First-principles data

Calculations on the point defect $\mathrm{F_{O}}$ in Sr$_4$Cu$_2$O$_7$ (P2$_1$/c) (4e (0.31, 0.73, 0.19)) with r2SCAN with HSE06 band edges (remark: further charges may be stable) yield a (+/0) CTL above the VBM of 1.27 eV and a (+/0) CTL below the CBM of 0.90 eV.
With hybrid DFT (HSE06), we obtain for Al on Be's site in Be(H2PO2)2 (P41212) a (+/0) CTL above the VBM of 5.78 eV, a (+/0) CTL below the CBM of 1.74 eV, a (0/-) CTL above the VBM of 5.84 eV and a (0/-) CTL below the CBM of 1.68 eV.
With DD-RSH-CAM, we obtain for Al on S's site in chalcopyrite AgAlS2 (I-42d) (remark: further charges may be stable) a (3+/+) CTL above the VBM of 1.37 eV, a (3+/+) CTL below the CBM of 2.48 eV, a (+/0) CTL above the VBM of 2.17 eV, a (+/0) CTL below the CBM of 1.68 eV, a (0/-) CTL above the VBM of 2.57 eV and a (0/-) CTL below the CBM of 1.28 eV.
With hybrid DFT (HSE06), we obtain for interstitial Si in 21R-SiC (R3m) (remark: further charges may be stable) a (4+/2+) CTL above the VBM of 1.20 eV and a (4+/2+) CTL below the CBM of 1.54 eV.
With r2SCAN with HSE06 band edges, we obtain for W vacancy in Zr2WO4(PO4)2 (Pbcn) a (3-/4-) CTL above the VBM of 4.24 eV and a (3-/4-) CTL below the CBM of 1.04 eV.
Calculations on Ge vacancy in α-quartz GeO2 (P3121) with DFT (r2SCAN) (remark: v_Ge can rearrange into a lower defect) yield a (0/2-) CTL above the VBM of 2.54 eV.
With r2SCAN+rVV10 with HSE06 band edges, we obtain for the point defect $\mathrm{Ni_{Mg}}$ in ordered Mg$_{0.5}$Cd$_{0.5}$Te (P3m1) a (+/0) CTL above the VBM of 0.12 eV, a (+/0) CTL below the CBM of 2.10 eV, a (0/-) CTL above the VBM of 1.48 eV and a (0/-) CTL below the CBM of 0.75 eV.
Calculations on interstitial H in ErCuS2 (Pnma) with DD-RSH-CAM (remark: 4f levels left out) yield a (+/-) CTL above the VBM of 1.97 eV and a (+/-) CTL below the CBM of 1.08 eV.